DFT results

orthorhombic LiTaO$_3$ (lithium tantalate) [Pnma, #62], conduction electrons
functional: HSE06 with spin–orbit coupling
Seebeck coefficient at 600 K and a carrier concentration of 1e+18 cm⁻³: -592 uV/K
Seebeck coefficient at 600 K and a carrier concentration of 1e+19 cm⁻³: -394 uV/K
Seebeck coefficient at 600 K and a carrier concentration of 1e+20 cm⁻³: -205 uV/K
Seebeck coefficient at 600 K and a carrier concentration of 1e+21 cm⁻³: -66 uV/K

triclinic InSnSe$_3$ (indium tin selenide) [P$\bar{1}$, #2], valence-band holes
functional: HSE06 with spin–orbit coupling
Seebeck coefficient at 600 K and a carrier concentration of 1e+18 cm⁻³: 4 uV/K
Seebeck coefficient at 600 K and a carrier concentration of 1e+19 cm⁻³: 4 uV/K
Seebeck coefficient at 600 K and a carrier concentration of 1e+20 cm⁻³: 4 uV/K
Seebeck coefficient at 600 K and a carrier concentration of 1e+21 cm⁻³: 7 uV/K

monoclinic PtGe$_2$Te$_2$Se$_2$ [C2/m, #12], valence-band holes
functional: HSE06 with spin–orbit coupling
Seebeck coefficient at 600 K and a carrier concentration of 1e+18 cm⁻³: 231 uV/K
Seebeck coefficient at 600 K and a carrier concentration of 1e+19 cm⁻³: 395 uV/K
Seebeck coefficient at 600 K and a carrier concentration of 1e+20 cm⁻³: 210 uV/K
Seebeck coefficient at 600 K and a carrier concentration of 1e+21 cm⁻³: 60 uV/K

BeP2 [P21/c], electrons
functional: r²SCAN with spin–orbit coupling
Seebeck coefficient at 600 K and a carrier concentration of 1e+18 cm⁻³: -604 uV/K
Seebeck coefficient at 600 K and a carrier concentration of 1e+19 cm⁻³: -406 uV/K
Seebeck coefficient at 600 K and a carrier concentration of 1e+20 cm⁻³: -216 uV/K
Seebeck coefficient at 600 K and a carrier concentration of 1e+21 cm⁻³: -79 uV/K

orthorhombic Ti$_3$Sn$_2$O$_{10}$ (titanium tin oxide) [Cmm2, #35], valence-band holes
functional: r²SCAN with spin–orbit coupling
Seebeck coefficient at 600 K and a carrier concentration of 1e+18 cm⁻³: 656 uV/K
Seebeck coefficient at 600 K and a carrier concentration of 1e+19 cm⁻³: 458 uV/K
Seebeck coefficient at 600 K and a carrier concentration of 1e+20 cm⁻³: 264 uV/K
Seebeck coefficient at 600 K and a carrier concentration of 1e+21 cm⁻³: 96 uV/K

monoclinic Au$_2$SeS [Cm, #8], valence-band holes
functional: r²SCAN with spin–orbit coupling
remark: The undoped crystal's own electrons and holes change the coefficient by 10 μV/K or more up to 10¹⁸ per cm³ at 300 K, up to 10¹⁹ at 600 K and up to 10²⁰ at 900 K, and the second set's often at heavier doping and lower temperature too. Those values, of which some even have their sign reversed, hang on the gap, and on giving electrons and holes the same relaxation time. r2SCAN usually makes a gap too narrow. HSE06 gives these bands a gap of 0.55 eV
Seebeck coefficient at 600 K and a carrier concentration of 1e+18 cm⁻³: -100 uV/K
Seebeck coefficient at 600 K and a carrier concentration of 1e+19 cm⁻³: 89 uV/K
Seebeck coefficient at 600 K and a carrier concentration of 1e+20 cm⁻³: 232 uV/K
Seebeck coefficient at 600 K and a carrier concentration of 1e+21 cm⁻³: 86 uV/K

orthorhombic Ba$_2$MgS$_3$ (barium magnesium sulfide) [Pnma, #62], valence-band holes
functional: r²SCAN with spin–orbit coupling
Seebeck coefficient at 600 K and a carrier concentration of 1e+18 cm⁻³: 663 uV/K
Seebeck coefficient at 600 K and a carrier concentration of 1e+19 cm⁻³: 466 uV/K
Seebeck coefficient at 600 K and a carrier concentration of 1e+20 cm⁻³: 274 uV/K
Seebeck coefficient at 600 K and a carrier concentration of 1e+21 cm⁻³: 114 uV/K

AgMoO3F [P21/m], holes
functional: HSE06 with spin–orbit coupling
Seebeck coefficient at 600 K and a carrier concentration of 1e+18 cm⁻³: 828 uV/K
Seebeck coefficient at 600 K and a carrier concentration of 1e+19 cm⁻³: 630 uV/K
Seebeck coefficient at 600 K and a carrier concentration of 1e+20 cm⁻³: 432 uV/K
Seebeck coefficient at 600 K and a carrier concentration of 1e+21 cm⁻³: 236 uV/K

monoclinic LiLa$_2$TaO$_6$ (lithium lanthanum tantalum oxide) [P2$_1$/c, #14], conduction electrons
functional: r²SCAN with spin–orbit coupling
Seebeck coefficient at 600 K and a carrier concentration of 1e+18 cm⁻³: -750 uV/K
Seebeck coefficient at 600 K and a carrier concentration of 1e+19 cm⁻³: -552 uV/K
Seebeck coefficient at 600 K and a carrier concentration of 1e+20 cm⁻³: -354 uV/K
Seebeck coefficient at 600 K and a carrier concentration of 1e+21 cm⁻³: -164 uV/K

monoclinic In$_4$SiS$_4$ [Cc, #9], valence-band holes
functional: HSE06 with spin–orbit coupling
Seebeck coefficient at 600 K and a carrier concentration of 1e+18 cm⁻³: 616 uV/K
Seebeck coefficient at 600 K and a carrier concentration of 1e+19 cm⁻³: 418 uV/K
Seebeck coefficient at 600 K and a carrier concentration of 1e+20 cm⁻³: 224 uV/K
Seebeck coefficient at 600 K and a carrier concentration of 1e+21 cm⁻³: 64 uV/K

DyMoB4 [Pbam], electrons
functional: r²SCAN with spin–orbit coupling
remark: The undoped crystal's own electrons and holes change the coefficient by 10 μV/K or more up to 10¹⁸ per cm³ at 300 K, up to 10²⁰ at 600 K and up to 10²⁰ at 900 K, and the second set's often at heavier doping and lower temperature too. Those values hang on the gap, and on giving electrons and holes the same relaxation time. r2SCAN usually makes a gap too narrow. In the DFT code and without spin-orbit coupling, HSE06 gives these bands a gap of 0.49 eV
Seebeck coefficient at 600 K and a carrier concentration of 1e+18 cm⁻³: -9 uV/K
Seebeck coefficient at 600 K and a carrier concentration of 1e+19 cm⁻³: -161 uV/K
Seebeck coefficient at 600 K and a carrier concentration of 1e+20 cm⁻³: -290 uV/K
Seebeck coefficient at 600 K and a carrier concentration of 1e+21 cm⁻³: -128 uV/K

monoclinic GeAsSe [C2/m, #12], conduction electrons
functional: r²SCAN with spin–orbit coupling
remark: The undoped crystal's own electrons and holes change the coefficient by 10 μV/K or more up to 10¹⁸ per cm³ at 600 K and up to 10¹⁹ at 900 K, and the second set's often at heavier doping and lower temperature too. Those values hang on the gap, and on giving electrons and holes the same relaxation time. r2SCAN usually makes a gap too narrow. HSE06 gives these bands a gap of 1.06 eV
Seebeck coefficient at 600 K and a carrier concentration of 1e+18 cm⁻³: -585 uV/K
Seebeck coefficient at 600 K and a carrier concentration of 1e+19 cm⁻³: -445 uV/K
Seebeck coefficient at 600 K and a carrier concentration of 1e+20 cm⁻³: -251 uV/K
Seebeck coefficient at 600 K and a carrier concentration of 1e+21 cm⁻³: -83 uV/K

trigonal Ba$_3$SrSn$_2$O$_6$ (barium strontium tin oxide) [P$\bar{3}$m1, #164], valence-band holes
functional: r²SCAN with spin–orbit coupling
Seebeck coefficient at 600 K and a carrier concentration of 1e+18 cm⁻³: 603 uV/K
Seebeck coefficient at 600 K and a carrier concentration of 1e+19 cm⁻³: 405 uV/K
Seebeck coefficient at 600 K and a carrier concentration of 1e+20 cm⁻³: 219 uV/K
Seebeck coefficient at 600 K and a carrier concentration of 1e+21 cm⁻³: 86 uV/K

orthorhombic KGaH$_2$ (potassium gallium hydride) [Cmcm, #63], conduction electrons
functional: r²SCAN with spin–orbit coupling
Seebeck coefficient at 600 K and a carrier concentration of 1e+18 cm⁻³: -440 uV/K
Seebeck coefficient at 600 K and a carrier concentration of 1e+19 cm⁻³: -249 uV/K
Seebeck coefficient at 600 K and a carrier concentration of 1e+20 cm⁻³: -102 uV/K

monoclinic scandium oxyfluoride, conduction electrons
functional: r²SCAN with spin–orbit coupling
Seebeck coefficient at 600 K and a carrier concentration of 1e+18 cm⁻³: -810 uV/K
Seebeck coefficient at 600 K and a carrier concentration of 1e+19 cm⁻³: -612 uV/K
Seebeck coefficient at 600 K and a carrier concentration of 1e+20 cm⁻³: -415 uV/K
Seebeck coefficient at 600 K and a carrier concentration of 1e+21 cm⁻³: -228 uV/K

Ba2LaInO5 [Cmc21], holes
functional: r²SCAN with spin–orbit coupling
Seebeck coefficient at 600 K and a carrier concentration of 1e+18 cm⁻³: 757 uV/K
Seebeck coefficient at 600 K and a carrier concentration of 1e+19 cm⁻³: 559 uV/K
Seebeck coefficient at 600 K and a carrier concentration of 1e+20 cm⁻³: 361 uV/K
Seebeck coefficient at 600 K and a carrier concentration of 1e+21 cm⁻³: 168 uV/K